Q: What does r²SCAN+rVV10 give for one Au atom on free-standing monolayer 1H-MoTe2 with O in place of one Te of the upper face (remark: not checked against measurements)?
A: The penetration barrier from above, relative to the landing site is 1.48 eV and the ΔE‡ for upward passage through the sheet, relative to the landing site on the lower face is 1.54 eV.

Task: estimate the PBE0-D3(BJ)//ωB97X-D3(BJ) result for the gas-phase ion-pair formation e⁻ + MeN=CH2 → CH3NCH⁺ + H⁻ + e⁻ (parent molecule: N-methylmethanimine) (remark: not checked against measurements).
Answer: thermodynamic threshold energy at 0 K 9.80 eV

Task: estimate the scalar-relativistic Hartree-Fock result for a free pair of neutral helium and silver atoms (lowest electronic state found, relative to the separate atoms) (remark: not checked against measurements).
Answer: V(r = 2.2 Å) 0.385 eV, V(r = 2.4 Å) 0.249 eV, V(r = 2.6 Å) 0.163 eV and V(r = 2.8 Å) 0.107 eV

Q: What does transition-state theory on rev-vdW-DF2//r²SCAN+rVV10 give for the reaction [C6H4N3]* + MoCl5 → Cl* + [C6H4N3]MoCl4 at a full inhibitor layer of benzotriazole (bound by benzotriazole + OH* → C6H4N3* + H2O; 2.1 per nm²), less one molecule per cell, on a-SiO₂ slab with 4.1 surface OH per nm² (1.45 nm² cell, gas at 10 Pa) (remark: not checked against measurements; from a constrained structure, not a true saddle; one patch of a glass that a learned potential made; the reference layer relaxed to a lower form; the slab has a lower form; with estimated vibrations)?
A: The log10 of the net rate per site in s⁻¹ at 250 °C, ignoring competing reactions is -10.0, the log10 of the net rate per site in s⁻¹ at 400 °C, ignoring competing reactions is -8.0 and the log10 of the net rate per site in s⁻¹ at 550 °C, ignoring competing reactions is -6.7.

Q: What does PBEsol ΔSCF on r²SCAN+rVV10 geometries give for an S atom (in C6H5S; bonded to C, and to 2 Ru of the surface) of reacted PhSH (split into C6H5S (on Ru) and H (on Ru)) on pristine Ru(0001) (coverage 0.99 per nm²) (remark: its lab check passed, but had no case like this; other products may be lower)?
A: The S 2p3/2 binding energy (referenced to the Fermi level, calibrated to one measured line) is 162.53 eV.

Q: What does ωB97X-D3(BJ) give for the reactant complex (RC) for the ligand-exchange reaction In(CH₃)₃ + AlH(CH₃)₂ → InH(CH₃)₂ + Al(CH₃)₃ in the gas phase (singlet)?
A: The Al–C separation for the bond created by the reaction is 2.12 Å and the aluminum-carbon bond order from Mayer analysis for the bond that the reaction forms is 0.67.

Task: estimate the HSE06 on r²SCAN geometries result for an O atom (bonded to 2 Ga and 1 Zn; 3.26 Å from the defect) (the lower in coupling of 2 such) at an O vacancy (charge +2; the missing O was bonded to 3 Ga; nearest metals Ga at 2.4 Å, Ga at 2.5 Å, Ga at 2.6 Å, Ga at 2.8 Å and Zn at 3.0 Å) in amorphous GaZnO_x (Ga/Zn = 2/1) (remark: such values missed their lab check; a learned potential made the glass; includes a lasting rearrangement of the glass).
Answer: ¹⁷O quadrupolar coupling constant C_Q 3.34 MHz

Q: What does transition-state theory on r²SCAN+rVV10 (no better than guessing on published processes) give for the initial uptake of Hf(NO3)4 after the inhibitor aniline (100 Pa; a layer with a one-molecule gap in each cell wherever it stays) on bare Cu(111) vs. a-SiO₂ (4.1 OH/nm²) (precursor at 10 Pa) (remark: this method missed its lab check on sticking probabilities; first steps on ideal surfaces, not a film's selectivity; one patch of a glass that a learned potential made; the slab has a lower form; this approach missed its lab check on selectivity; uptake on Cu(111) is rough)?
A: The log10 of the ratio of the uptake rate on Cu(111) to that on SiO₂ at 250 °C is -11.7 and the log10 of the ratio of the uptake rate on Cu(111) to that on SiO₂ at 350 °C is 3.2.

Q: What does HSE06//r²SCAN+rVV10 give for a rearranged bare (010)-oriented beta-Ga₂O₃ surface that has adsorbed 5.1 × 10¹⁴ HCl molecules/cm² (1.37 nm² cell) (remark: a rebuilt layer, which a real surface needn't reach)?
A: The ΔV_vac relative to the unmodified surface, referenced to the bulk-like potential in the slab interior is -0.31 eV.

Q: What does r²SCAN+rVV10 give for tetragonal (P42/nmc) Hf0.5Zr0.5O2 with Al on 12.5% of the cation sites and compensating vacancies on 3.12% of the O sites (clamped to the polar phase's (111) plane at +2% biaxial strain, in its own lowest orientation, one quasi-random Hf14Zr14Al4O62 cell) (remark: the tetragonal cell is distorted, and is tetragonal only on average)?
A: The volume/cation is 33.46 Å3 and the mean in-plane stress (tensile positive) is 5.0 GPa.

Q: What does binary-encounter-Bethe (BEB) theory on Hartree-Fock orbitals with an ωB97M-V threshold give for gaseous Fe(CO)4(NCMe) (name: (acetonitrile)tetracarbonyliron) (remark: not checked against measurements; its ionization threshold is unsure; Hartree-Fock's electronic state may differ from DFT's)?
A: The total ionization cross section at an incident electron energy of 8 eV is 0.227 Å², the total ionization cross section at an incident electron energy of 10 eV is 0.725 Å², the total ionization cross section at an incident electron energy of 12 eV is 1.17 Å², the total ionization cross section at an incident electron energy of 15 eV is 1.91 Å², the total ionization cross section at an incident electron energy of 20 eV is 4.49 Å² and the total ionization cross section at an incident electron energy of 30 eV is 10.5 Å².

Task: estimate the HSE06-D3(BJ)//r²SCAN+rVV10 result for H2 adsorbed on a full inhibitor layer of iodoethane (bound by EtI + H* → C2H5* + HI; 4.5 per nm²) on amorphous Al2O3 with 7.2 OH per nm² (1.11 nm² cell) (remark: r2SCAN+rVV10 missed its lab check on layers' densities and losses; one patch of a glass that a learned potential made; the slab has a lower form).
Answer: molecular ΔE_ads (negative for binding) -0.14 eV

Task: estimate the r²SCAN ΔSCF on r²SCAN+rVV10 geometries result for an F atom (in F3Si; bonded to Si; one of 2 alike) of reacted SiF4 (split into F3Si (on Al and N) and F (on Al)) on bare AlN(10-10) surface (coverage 1.08 per nm²) (remark: its lab check passed, but had no case like this; other products may be lower).
Answer: F 1s BE (vs. E_vac of the adsorbate-free surface, one-point calibration to experiment) 692.14 eV

Task: estimate the B3LYP-D4/C-PCM with no outer waters result for aqueous [Zn(NH3)(OH)(H2O)3]⁺ (trigonal bipyramidal, singlet).
Answer: O–H bond length for the most positively charged H 0.971 Å, zero-point vibrational energy (ZPVE) 322.0 kJ mol⁻¹ and CN_Zn 5

Q: What does r²SCAN with semicore states give for an O atom (bonded to 2 In and 1 Zn at 1.99 to 2.08 Å) in InGaZnO₄ (amorphous, low density, 4.75 g/cm³) (defect-free, quenched sample 7) (remark: such values missed their lab check; a learned potential made the glass)?
A: The ¹⁷O quadrupolar coupling constant C_Q is 4.83 MHz.

Task: estimate the r²SCAN+rVV10 result for the band of the bend of SiH bonded to three Si (4 modes per cell) at the reacting site after the step O-H* + MoO2Cl2 → O-MoO2Cl* + HCl on Si(100)-(2×1), with one OH and one H on each dimer, and every OH on the same side of the row (1.2 nm² cell) (remark: the product may have lower forms).
Answer: intensity-weighted ⟨ν̃_harm⟩ 618 1/cm and harmonic freq. (deuterated, H → D) 456 1/cm

Q: What does ωB97M-V//ωB97X-D3(BJ) give for gaseous SiO2 (name: silicon dioxide)?
A: The IE_v is 12.75 eV and the adiabatic IE is 12.56 eV.

Task: estimate the rev-vdW-DF2//r²SCAN+rVV10 result for the reaction Mo(cht)(CO)3 → C10H7MoO3* + H* (by C-H scission; Mo(cht)(CO)3 = tricarbonyl(cycloheptatriene)molybdenum) at a full inhibitor layer of acetylacetone (enol) (bound by Hacac → C5H7O2* + ½ H2; 2.7 per nm²), less one molecule per cell, on bare W(110) surface (1.48 nm² cell) (remark: not checked against measurements).
Answer: TS energy relative to separated reactants -3.06 eV, energy barrier with respect to the adsorbed state 0.48 eV, ΔETS = ETS(with inhibitor) − ETS(without inhibitor), best site on each surface 2.19 eV and adsorbed-product state energy with respect to the isolated reactants -3.70 eV

Task: estimate the r²SCAN+rVV10 result for an isolated Ru atom adsorbed on Ir(111) covered by two pseudomorphic Cu overlayers (remark: the adatom is metastable, as it's lower once it enters or rearranges the surface; it's partly embedded in the top layer; the added element's arrangement is assumed).
Answer: nearest-neighbor Cu distance at the lowest-energy site 2.34 Å, adatom z coordinate at its ground-state site, with the clean surface's topmost atom at z = 0 0.95 Å, Bader charge at the most stable site -0.04 e and adatom local spin magnetic moment, magnitude, by Hirshfeld analysis at the energetically most favorable site 2.02 μB

Q: What does r²SCAN+rVV10 give for Zn-substituted wurtzite AlN, 18.8% on cation sites, with 6.25% of N sites vacant to compensate (stress-free, one quasi-random Al39Zn9N45 cell, single domain) (remark: this method missed its lab check)?
A: The piezoelectric charge constant d33 is 6.3 pm/V, the piezoelectric charge constant d31 is -2.5 pm/V, the piezoelectric charge constant d15 is -3.2 pm/V and the effective piezoelectric coefficient d33,f of a clamped film along c is 4.61 pm/V.

Q: What does r²SCAN+rVV10 give for individual Bi atom on a free-standing 1H-WS₂ membrane with a defect cut from its upper face by removing one W and three S atoms bonded to it (at the transition state for passing through)?
A: The atom height above the monolayer mid-plane is -1.14 Å, the Bader charge of Bi is 0.67 e, the site-projected moment of Bi (Hirshfeld scheme) is 0.13 μB, the M_tot is 1 μB, the minimum Bi–S distance is 2.57 Å and the minimum Bi–W distance is 2.79 Å.

Q: What does r²SCAN+rVV10 give for a vacuum-separated ZrO₂ (110) slab containing 8 cation planes and constructed from the non-centrosymmetric orthorhombic structure (space group Pca2_1) (polar axis c, with 1 × (3 O replaced by 2 N) on each face per 37 Å² cell) (remark: not checked against measurements)?
A: The ⟨M–N⟩ bond length of 3-coordinated surface N atoms is 2.14 Å, the average Bader charge of surface N_3c is -1.76 e, the ⟨M–O⟩ bond length of 3-coordinated surface O atoms is 2.12 Å and the average Bader charge of surface O_3c is -1.32 e.

Q: What does ωB97M-V//ωB97X-D3(BJ) give for the gas-phase DEA reaction Ga(GeH₃)Cl₂ + e⁻ → Ga(GeH₃)Cl + Cl⁻ (remark: not checked against measurements)?
A: The thermodynamic threshold energy at 0 K is 0.64 eV.

Q: What does r²SCAN+rVV10 give for the reaction H* + H* → H2(g) (recombinative desorption) at the two atoms of one dimer (Si-H and Si-H) on H-covered Si(001)-2×1, with one P atom just under the site (2.36 nm² cell) (remark: not checked against measurements)?
A: The reaction energy including product desorption is 1.28 eV, the ΔEr to the adsorbed product state, prior to desorption is 1.25 eV and the desorption energy of the gas-phase product is 0.03 eV.